DFT results

monoclinic Ba3ZnSi2 in P2_1/c by HSE06 => calculated Eg (direct) 0.91 eV, calculated energy gap including spin-orbit interaction 0.80 eV, density ρ 3.89 g/cc, energy above the lowest-energy combination of other phases 44 meV atom⁻¹